Simulation summary

PBEsol predicts that intermetallic Mg<sub>2</sub>TiAu<sub>3</sub> (P4/mmm) has an electronic density of states near the Fermi level (within about 0.2 eV) of 0.527 states/eV per atom, a spin polarization near the Fermi level of 16.18 % and a largest local magnetic moment (spin contribution) of 0.632 μB.
AM05 predicts that a (0001)-oriented film of Li (thickness of about 15 Å, with substitution of the outermost Li by Ag) has an electronic density of states near the Fermi level (within about 0.2 eV) of 0.376 states/eV per atom.
r²SCAN+D3(BJ)-ATM predicts that the (001) surface plane of barium gold phosphide Ba<sub>8</sub>Au<sub>2</sub>P (C2/m) (14.8 Å slab) has an electronic density of states near the Fermi level (within about 0.2 eV) of 1.125 states/eV per atom.
LDA+SOC gives a (0001)-oriented film of intermetallic Au<sub>2</sub>Ag<sub>3</sub> (film thickness ~12 Å, {111}-oriented with respect to the parent cubic axes, Cu in place of the outermost Ag) an electronic density of states near the Fermi level (within about 0.2 eV) of 0.320 states/eV per atom.
r2SCAN gives the (100) surface of Cu3Al5 (C2/m) (4.6 Å film) (remark: doubtful) an electronic density of states near the Fermi level (within about 0.2 eV) of 0.341 states/eV per atom.
r2SCAN gives the (010) surface plane of platinum palladium silicide PtPdSi (Amm2) (9.3 Å slab) an electronic density of states near the Fermi level (within about 0.2 eV) of 0.264 states/eV per atom.
r²SCAN+SOC predicts that the (110) surface plane of intermetallic La<sub>4</sub>Pd<sub>2</sub>Sn<sub>5</sub> (C2/m) (12.9 Å slab) has an electronic density of states near the Fermi level (within about 0.2 eV) of 0.622 states/eV per atom.
PBEsol predicts that a (010)-oriented film of intermetallic Co<sub>5</sub>Pt<sub>6</sub>Cu (~11 Å slab cut parallel to the {110} planes of the tetragonal parent structure) has an electronic density of states near the Fermi level (within about 0.2 eV) of 1.173 states/eV per atom, a spin polarization near the Fermi level of -64.23 % and a largest local magnetic moment (spin contribution) of 2.063 μB.
HSE06 gives the (11-20) surface plane of intermetallic TiAuAl (P-6m2) (4.3 Å slab) (remark: doubtful) an electronic density of states near the Fermi level (within about 0.2 eV) of 0.901 states/eV per atom.
HSE06 predicts that the (0001) surface plane of palladium nickel antimonide Pd<sub>3</sub>NiSb<sub>8</sub> (R-3) (3.7 Å slab) (remark: doubtful) has an electronic density of states near the Fermi level (within about 0.2 eV) of 0.275 states/eV per atom.
r2SCAN gives intermetallic Ba<sub>2</sub>PtAuAl<sub>4</sub> (Amm2) an electronic density of states near the Fermi level (within about 0.2 eV) of 0.494 states/eV per atom.
PBEsol predicts that the (001) surface plane of intermetallic Ba<sub>4</sub>Ga (I4/m) (12.5 Å slab) has an electronic density of states near the Fermi level (within about 0.2 eV) of 1.345 states/eV per atom.
r2SCAN predicts that the (0001) surface plane of iron cobalt germanide Fe<sub>3</sub>Co<sub>4</sub>Ge<sub>2</sub> (P-3m1) (7.4 Å slab) has an electronic density of states near the Fermi level (within about 0.2 eV) of 0.539 states/eV per atom, a spin polarization near the Fermi level of -21.33 % and a largest local magnetic moment (spin contribution) of 3.153 μB.
PBEsol gives the (10-10) surface of Sr2RuGa3 (P63/mmc) (9.9 Å film) an electronic density of states near the Fermi level (within about 0.2 eV) of 0.610 states/eV per atom.
LDA predicts that the (100) surface plane of intermetallic YRhBi<sub>2</sub> (P4/nmm) (4.5 Å slab) has an electronic density of states near the Fermi level (within about 0.2 eV) of 0.349 states/eV per atom.
r2SCAN gives the (11-20) surface plane of WC-type TaN (8.8 Å slab) an electronic density of states near the Fermi level (within about 0.2 eV) of 0.488 states/eV per atom.
r2SCAN gives the (110) surface plane of intermetallic LaYGa<sub>2</sub> (P4/mmm) (10.2 Å slab) an electronic density of states near the Fermi level (within about 0.2 eV) of 0.673 states/eV per atom.
LDA gives a (111)-oriented film of copper phosphide Cu<sub>2</sub>P (thickness of about 12 Å, with substitution of the outermost Cu by Au) an electronic density of states near the Fermi level (within about 0.2 eV) of 0.443 states/eV per atom.
r²SCAN+SOC predicts that the (101) surface plane of MoSi2-type Au<sub>2</sub>Al (12.4 Å slab) has an electronic density of states near the Fermi level (within about 0.2 eV) of 0.239 states/eV per atom.
PBEsol predicts that Pt2ZnGa2 (P4/mbm) has an electronic density of states near the Fermi level (within about 0.2 eV) of 0.194 states/eV per atom, a Hill-averaged shear modulus G<sub>H</sub> of 44.47 GPa, an isotropic Young's modulus in the Voigt–Reuss–Hill (VRH) scheme of 122.2 GPa, an elastic modulus C<sub>11</sub> of 211.0 GPa, an elastic modulus C<sub>12</sub> of 144.1 GPa and an elastic modulus C<sub>13</sub> of 143.0 GPa.
r2SCAN predicts that the (10-10) surface plane of intermetallic Mg<sub>3</sub>Y<sub>3</sub>Pt<sub>2</sub>Al (P-62m) (12.9 Å slab) (remark: doubtful) has an electronic density of states near the Fermi level (within about 0.2 eV) of 0.715 states/eV per atom.
r²SCAN+rVV10 predicts that the (100) surface plane of C3 Hf6 N2 O1 (C2/m) (20.5 Å slab) has an electronic density of states near the Fermi level (within about 0.2 eV) of 0.242 states/eV per atom.
MS-PBEl gives the (101) surface plane of Ruddlesden-Popper Sr<sub>3</sub>Fe<sub>2</sub>O<sub>6</sub> (11.2 Å slab) (remark: not the ground state) an electronic density of states near the Fermi level (within about 0.2 eV) of 0.132 states/eV per atom, a spin polarization near the Fermi level of -63.34 % and a largest local magnetic moment (spin contribution) of 3.913 μB.
vdW-DF-cx gives intermetallic TiMn<sub>2</sub>Al (Fm-3m) (remark: doubtful) an electronic density of states near the Fermi level (within about 0.2 eV) of 0.613 states/eV per atom, a Fermi velocity averaged over the Fermi surface of 1.673 10⁵ m/s, a spin polarization near the Fermi level of -86.61 % and a largest local magnetic moment (spin contribution) of 1.803 μB.